Computed values

crystal  symmetry  functional  result
V2Ru5Rh  I4/mmm  r²SCAN  optical reflectivity R at 450 nm 73 %; optical reflectivity R at 550 nm 71 %; optical reflectivity R at 633 nm 68 %; optical reflectivity R at 650 nm 68 %
EuCuW2O8  P-1  r2SCAN+U  computed E_gap with SO coupling 0.00 eV
YbAuAl  #62  r²SCAN  elastic stiffness constant C44 55.2 GPa; elastic stiffness constant C55 21.7 GPa; elastic stiffness constant C66 32.6 GPa
Na2NiRhF8  #65  r2SCAN+U  ΔE to next VB (same spin) 0.06 eV